| Crystal | Case | Theory | Remark | Result |
|---|---|---|---|---|
| a-SiO2 (4.1 F/nm²) | C atom (bonded to 3 H and N; one of 3 alike) of intact adsorbed NMe3, adsorbate coverage of 0.69 per nm² | HSE06 ΔSCF on r2SCAN+rVV10 geometries | not checked against measurements; one small patch, and a learned potential made the glass; the surface is metastable, as it has a lower form | core-level C 1s binding-energy shift (relative to C bonded to 3 H and N in gaseous NMe3) 1.05 eV |
| bare monoclinic HfO2(001) | C atom (in C10H30N5Ta; bonded to 3 H and N; one of 10 alike) of reacted Ta(NMe2)5 (split into C8H24N4Ta (on Hf and O) and C2H6N (on Hf)), coverage 0.95 per nm² | PBEsol ΔSCF on r2SCAN+rVV10 geometries | not checked against measurements; the surface is metastable, as it has a lower form; includes a rearrangement of the slab; other products may be lower | C 1s binding energy shift with respect to C bonded to 3 H and N in gaseous pentakis(dimethylamido)tantalum -0.09 eV |
| amorphous Al2O3 with 7.2 OH per nm² | C atom (bonded to H, 2 C and Co; one of 5 alike) of intact adsorbed CoCp(CO)2, coverage 0.90 per nm² | PBEsol ΔSCF on r2SCAN+rVV10 geometries | not checked against measurements; one small patch, and a learned potential made the glass; the surface is metastable, as it has a lower form | core-level C 1s binding-energy shift (relative to C bonded to H, 2 C and Co in gaseous CoCp(CO)2) -0.17 eV |
| bare β-Si3N4(0001) | C atom (in C3H8N; bonded to 3 H and N) of the adsorbed product of the step Hf(NEtMe)4 → Hf(NEtMe)3* + NEtMe*, coverage 0.67 per nm² | r2SCAN ΔSCF on r2SCAN+rVV10 geometries | not checked against measurements; the surface is metastable, as it has a lower form; the product may have lower forms | core-level C 1s binding-energy shift relative to C bonded to 3 H and N in gaseous Hf(NEtMe)4, a mean over 4 such atoms -0.37 eV; initial state contribution to the C 1s XPS shift relative to C bonded to 3 H and N in Hf(NEtMe)4 vapour, mean of 4 such atoms 0.58 eV; screening contribution to the C 1s CLS relative to gas-phase TEMAHf (C bonded to 3 H and N, averaged over 4 such atoms) -0.95 eV |